Within r2SCAN-D4//ωB97X-D3(BJ), the gas-phase protolysis TaH3Cp2 + HBr → TaH2Cp2Br + H2 (remark: the same calculation in ωB97M-V missed its lab check on transition metals' reaction enthalpies) is found to have an enthalpy change of the reaction at 298 K of -89.0 kJ/mol.
Within r2SCAN-D4//ωB97X-D3(BJ), the gas-phase protolysis MoI4 + HN(CH3)2 → Mo(N(CH3)2)I3 + HI (remark: the same calculation in ωB97M-V missed its lab check on transition metals' reaction enthalpies) is found to have an enthalpy change of the reaction at 298 K of 21.3 kJ/mol.
the gas-phase ligand exchange Ti(CH3)2Cp2 + SiH3N(CH3)2 → Ti(N(CH3)2)(CH3)Cp2 + SiH3CH3 was studied in r2SCAN-D4//ωB97X-D3(BJ) (remark: not checked against measurements), where its enthalpy change of the reaction at 298 K equals -38.9 kJ/mol.
Within PW6B95-D3(BJ)//ωB97X-D3(BJ), the gas-phase conversion of GeH4 to GeH3OCH(CH3)2 via protonolysis by CH3CH(CH3)OH with release of H2 is found to have an enthalpy change of the reaction at 298 K of -11.7 kJ/mol.
Within CCSD(T)//ωB97X-D3(BJ), the gas-phase conversion of W(NH2)Cl4 to W(NH2)2Cl3 via protonolysis by NH3 with release of HCl (remark: the same calculation in ωB97M-V missed its lab check on transition metals' reaction enthalpies; strong spin-orbit coupling is left out) is found to have an enthalpy change of the reaction at 298 K of 7.3 kJ/mol.
the gas-phase protolysis Pt(CH3)(NH2)2Cp + NH3 → Pt(NH2)3Cp + CH4 was studied in ωB97M-V//ωB97X-D3(BJ) (remark: this method missed its lab check on transition metals' reaction enthalpies; a ground state's spin is unsure), where its enthalpy change of the reaction at 298 K equals 33.4 kJ/mol, its reaction free energy ΔG at 100 °C and 1 bar equals 40.3 kJ/mol, its reaction free energy ΔG at 200 °C and 1 bar equals 42.3 kJ/mol, its reaction free energy ΔG at 300 °C and 1 bar equals 44.4 kJ/mol and its reaction free energy ΔG at 400 °C and 1 bar equals 46.6 kJ/mol.
the gas-phase silylation AlF3 + Si2Cl6 → Al(SiCl3)F2 + SiCl3F was studied in PW6B95-D3(BJ)//ωB97X-D3(BJ) (remark: not checked against measurements), where its enthalpy change of the reaction at 298 K equals 27.3 kJ/mol.
Within PBE0-D3(BJ)//ωB97X-D3(BJ), the exchange reaction CuI(g) + TiCl4(g) → CuCl(g) + TiCl3I(g) (remark: not checked against measurements) is found to have an enthalpy change of the reaction at 298 K of 53.3 kJ/mol.
Within PBE0-D3(BJ)//ωB97X-D3(BJ), the formation of BCl2SiHCl2 from BCl3 and SiHCl via gas-phase insertion is found to have an enthalpy change of the reaction at 298 K of -203.3 kJ/mol.
the formation of Al(CH2)(CH3)2 and OH from Al(CH3)3 and a free O atom via gas-phase abstraction was studied in PW6B95-D3(BJ)//ωB97X-D3(BJ), where its enthalpy change of the reaction at 298 K equals -17.0 kJ/mol.
the exchange reaction NbBr5(g) + SiH2Cl2(g) → NbHBr4(g) + SiHBrCl2(g) was studied in CCSD(T)//ωB97X-D3(BJ) (remark: not checked against measurements), where its enthalpy change of the reaction at 298 K equals 11.0 kJ/mol.
Within PBE0-D3(BJ)//ωB97X-D3(BJ), the gas-phase conversion of W(CH3)6 to W(NH2NH)(CH3)5 via protonolysis by N2H4 with release of CH4 (remark: the same calculation in ωB97M-V missed its lab check on transition metals' reaction enthalpies) is found to have an enthalpy change of the reaction at 298 K of -123.8 kJ/mol.
the gas-phase conversion of Zr(NH2)2F2 to Zr(NH2)3F via protonolysis by NH3 with release of HF was studied in PBE0-D3(BJ)//ωB97X-D3(BJ) (remark: the same calculation in ωB97M-V missed its lab check on transition metals' reaction enthalpies), where its enthalpy change of the reaction at 298 K equals 113.5 kJ/mol.
Within ωB97M-V//ωB97X-D3(BJ), the gas-phase oxidative addition Rh(EtCp)(CO) + HI → RhH(EtCp)I(CO) (remark: this method missed its lab check on transition metals' reaction enthalpies) is found to have an enthalpy change of the reaction at 298 K of -214.8 kJ/mol, a reaction free energy ΔG at 100 °C and 1 bar of -153.8 kJ/mol, a reaction free energy ΔG at 200 °C and 1 bar of -136.9 kJ/mol, a reaction free energy ΔG at 300 °C and 1 bar of -120.0 kJ/mol and a reaction free energy ΔG at 400 °C and 1 bar of -103.2 kJ/mol.
Within CCSD(T)//ωB97X-D3(BJ), the gas-phase conversion of Ni(CH2CHCH2)2 to Ni(CH2CHCH2)(PH2) via protonolysis by PH3 with release of CH3CHCH2 (remark: the same calculation in ωB97M-V missed its lab check on transition metals' reaction enthalpies; a large T1 diagnostic) is found to have an enthalpy change of the reaction at 298 K of 78.2 kJ/mol.
Within PW6B95-D3(BJ)//ωB97X-D3(BJ), the exchange reaction PtF6(g) + SiH2Cl2(g) → PtClF5(g) + SiH2ClF(g) (remark: not checked against measurements; strong spin-orbit coupling is left out) is found to have an enthalpy change of the reaction at 298 K of -128.4 kJ/mol.
the gas-phase ligand exchange Ta(CH3O)5 + SiH3N(CH3)2 → Ta(N(CH3)2)(CH3O)4 + SiH3OCH3 was studied in PBE0-D3(BJ)//ωB97X-D3(BJ) (remark: not checked against measurements), where its enthalpy change of the reaction at 298 K equals 8.0 kJ/mol.
Within PBE0-D3(BJ)//ωB97X-D3(BJ), the gas-phase ligand exchange Ta((CH3)3CN)(N(CH3)2)3 + SiH2Cl2 → Ta((CH3)3CN)(N(CH3)2)2Cl + SiH2ClN(CH3)2 (remark: not checked against measurements) is found to have an enthalpy change of the reaction at 298 K of -72.7 kJ/mol.
the exchange reaction Mo(CH3)2Cl2(g) + Al(CH3)3(g) → Mo(CH3)3Cl(g) + Al(CH3)2Cl(g) was studied in PW6B95-D3(BJ)//ωB97X-D3(BJ) (remark: not checked against measurements), where its enthalpy change of the reaction at 298 K equals -24.9 kJ/mol.
Within r2SCAN-D4//ωB97X-D3(BJ), the gas-phase reaction W((CH3)3CN)2(N(CH3)2)2 + H2O ⟶ W((CH3)3CNH)((CH3)3CN)(N(CH3)2)2(OH), an addition (remark: not checked against measurements) is found to have an enthalpy change of the reaction at 298 K of -53.4 kJ/mol.
Within PW6B95-D3(BJ)//ωB97X-D3(BJ), the gas-phase ligand exchange SiHCl3 + SnCl4 → SiCl4 + SnHCl3 (remark: not checked against measurements) is found to have an enthalpy change of the reaction at 298 K of -17.0 kJ/mol.
the gas-phase ligand exchange Ru(acac)2(CO)2 + Al(CH3)2Cl → Ru(acac)Cl(CO)2 + Al(acac)(CH3)2 (acac: acetylacetonate) was studied in ωB97M-V//ωB97X-D3(BJ) (remark: not checked against measurements), where its enthalpy change of the reaction at 298 K equals -24.3 kJ/mol, its reaction free energy ΔG at 100 °C and 1 bar equals -30.3 kJ/mol, its reaction free energy ΔG at 200 °C and 1 bar equals -32.6 kJ/mol, its reaction free energy ΔG at 300 °C and 1 bar equals -35.0 kJ/mol and its reaction free energy ΔG at 400 °C and 1 bar equals -37.5 kJ/mol.
Within ωB97M-V//ωB97X-D3(BJ), the gas-phase abstraction Sc(Me-amd)Cp2 + OH → Sc(CH3NC(CH3)NCH2)Cp2 + H2O (Me-amd: N,N'-dimethylacetamidinate) (remark: this method missed its lab check on transition metals' reaction enthalpies) is found to have an enthalpy change of the reaction at 298 K of -132.8 kJ/mol, a reaction free energy ΔG at 100 °C and 1 bar of -132.3 kJ/mol, a reaction free energy ΔG at 200 °C and 1 bar of -132.8 kJ/mol, a reaction free energy ΔG at 300 °C and 1 bar of -133.4 kJ/mol and a reaction free energy ΔG at 400 °C and 1 bar of -134.2 kJ/mol.
Within PBE0-D3(BJ)//ωB97X-D3(BJ), the gas-phase conversion of SiBr3NH2 to SiBr2(NH2)2 via protonolysis by NH3 with release of HBr is found to have an enthalpy change of the reaction at 298 K of 11.6 kJ/mol.
the exchange reaction PtF6(g) + SiH2I2(g) → PtF5I(g) + SiH2FI(g) was studied in r2SCAN-D4//ωB97X-D3(BJ) (remark: not checked against measurements; strong spin-orbit coupling is left out), where its enthalpy change of the reaction at 298 K equals -204.6 kJ/mol.
Within r2SCAN-D4//ωB97X-D3(BJ), the gas-phase oxidative addition Rh(hfac)(CO) + H2O → RhH(hfac)(OH)(CO) (hfac: hexafluoroacetylacetonate) (remark: the same calculation in ωB97M-V missed its lab check on transition metals' reaction enthalpies; a species has a lower, rearranged form) is found to have an enthalpy change of the reaction at 298 K of -58.2 kJ/mol.
Within PW6B95-D3(BJ)//ωB97X-D3(BJ), the gas-phase protolysis Ru(MeCp)2 + HI → Ru(MeCp)I + MeCpH (MeCpH: 1-methylcyclopentadiene) (remark: the same calculation in ωB97M-V missed its lab check on transition metals' reaction enthalpies) is found to have an enthalpy change of the reaction at 298 K of 169.2 kJ/mol.
Within r2SCAN-D4//ωB97X-D3(BJ), the exchange reaction W(CH3)6(g) + GeH4(g) → WH(CH3)5(g) + GeH3CH3(g) (remark: not checked against measurements) is found to have an enthalpy change of the reaction at 298 K of -30.9 kJ/mol.
the gas-phase abstraction Mo(PhEt)2 + OH → Mo(cyclo[C(CH2CH2)CHCHCHCHCH])(PhEt) + H2O (PhEt: ethylbenzene) was studied in PW6B95-D3(BJ)//ωB97X-D3(BJ) (remark: the same calculation in ωB97M-V missed its lab check on transition metals' reaction enthalpies), where its enthalpy change of the reaction at 298 K equals -67.8 kJ/mol.
the vapor-phase protonolysis of Sn(N(CH3)2)4 with CH3OH, yielding Sn(N(CH3)2)3(CH3O) + HN(CH3)2 was studied in PBE0-D3(BJ)//ωB97X-D3(BJ), where its enthalpy change of the reaction at 298 K equals -25.0 kJ/mol.
the gas-phase protolysis IrCl3 + (CH3)2NNH2 → Ir(CH3N(CH3)NH)Cl2 + HCl was studied in r2SCAN-D4//ωB97X-D3(BJ) (remark: the same calculation in ωB97M-V missed its lab check on transition metals' reaction enthalpies; strong spin-orbit coupling is left out), where its enthalpy change of the reaction at 298 K equals -73.8 kJ/mol.
the gas-phase ligand exchange BBr3 + TiCl4 → BBr2Cl + TiBrCl3 was studied in ωB97M-V//ωB97X-D3(BJ) (remark: not checked against measurements), where its enthalpy change of the reaction at 298 K equals -10.8 kJ/mol, its reaction free energy ΔG at 100 °C and 1 bar equals -17.9 kJ/mol, its reaction free energy ΔG at 200 °C and 1 bar equals -19.6 kJ/mol, its reaction free energy ΔG at 300 °C and 1 bar equals -21.3 kJ/mol and its reaction free energy ΔG at 400 °C and 1 bar equals -23.0 kJ/mol.